DFT results

Compound	Space group	System	Theory	Remark	Result	expt.
Pb7S2Se2Te3	P-1, No. 2	-	HISS+SOC	-	calculated energy band gap 0.23 eV	-
NbCoTe2	P3m1	sheet, 1 layer	HSE06+D3(BJ)	-	calculated energy band gap 0.97 eV	-
C14 Cr2Ti (10-10)	P63/mmc, No. 194	4.2 Å film	r2SCAN	-	γ_surf 3.07 J/m^2	-
Mo3Ir	Pm-3n	-	rMS-RPBEl	-	mean density of states in a window of roughly ±0.4 eV centred on EF 1.080 states/eV per atom	-
ScAuAg	I4mm	(110) surface, 12.4 Å film	PBEsol	-	mean density of states in a window of roughly ±0.2 eV centred on EF 0.528 states/eV per atom	-
Al2Pt2Ba (100)	P4/nmm, No. 129	8.9 Å film	MACE-MPA-0 (machine-learned potential)	-	γ_surf 0.75 J/m^2	-
Ag2ClBr (010)	Fmm2, No. 42	5.9 Å film	PBEsol	-	γ_surf 0.14 J/m^2	-
P2S3	P21/c	-	PET-OMat-S+D3(BJ) (machine-learned potential)	-	cell volume per atom 21.7 Å^3/atom	-
Au5Ag	Amm2	neutral Au vacancy (site 2 of 5), 36-atom cell, Ag-rich	HSE06	doubtful: it includes the strain energy of another functional's geometry	E_form 0.63 eV	-
Cu4C4N4Se3S	R3m, No. 160	-	HSE06	-	density 3.282 g/cm3; avg. NN distance rNN 1.506 Å; unit cell dimension a 8.110 Å; c lattice constant 16.71 Å; average distance from S to the nearest atom 1.668 Å; average distance from Se to the nearest atom 1.820 Å	-
TaNi5	C2/m	-	HSE06	-	calculated energy band gap 0.00 eV	-
Co2ScYMg3	C2/m, No. 12	-	HSEsol+SOC	-	mean density of states in a window of roughly ±0.4 eV centred on EF 0.419 states/eV per atom	-
LaV6Sn6	P6/mmm	(10-11) surface, 4.2 Å film	BLYP	-	magnetization M 0.14 μ_B/atom	-
AlW2NbN4	Pm, No. 6	neutral N vacancy (site 2 of 4), 32-atom cell	PBEsol	-	mean density of states in a window of roughly ±0.4 eV centred on EF 0.378 states/eV per atom	-
NiO	R-3m, No. 166	-	PBEsol+SOC	-	maximum spin magnetic moment on a single atom 1.261 Bohr magnetons; max. abs. orbital moment on a single atom 0.123 Bohr magnetons	ordered moment 1.8 μB (NaCl type, rhombohedrally distorted, for Ni)
Cr3Si-type NiV3	-	Sb at the Ni position, 1 in 8	r2SCAN	-	unit cell dimension a 4.675 Å; ⟨d⟩ from the doped site to its 12 NNs 2.683 Å; volume change per atom 2.553 %	-
MoZr2B6 (10-10)	P6/mmm, No. 191	9.3 Å film	HSE06	doubtful: it includes the strain energy of another functional's geometry	γ_surf 2.89 J/m^2	-
GeSi3 (100)	P-4m2, No. 115	9.7 Å film, hydrogen-capped	HSE06	-	ionisation energy 4.94 eV	-
Sr5Si4 (010)	C2/m, No. 12	4.8 Å film	HISS	-	calculated energy band gap 0.00 eV	-
CuPdCa3 (010)	P21/m, No. 11	4.2 Å film	GAM	-	work function Φ 2.61 eV	-
Pd3SbO8	R-3m, No. 166	neutral H interstitial defect, 24-atom cell	r2SCAN	-	mean density of states in a window of roughly ±0.4 eV centred on EF 0.272 states/eV per atom	-
Al3InTe4	P63mc, No. 186	As at the Te position (site 1 of 4), 1 in 24	rVV10	-	substitution energy 0.69 eV	-
Fe2NiGa	F-43m	(110) surface, 6.0 Å film	HSE06	-	work function Φ 4.70 eV	-
Ir8Mg	-	(110)-oriented film, about 12 Å thick ({100} on the underlying cubic axes), with Co for the outermost Ir	HSE06	-	magnetization M 0.85 μ_B/atom	-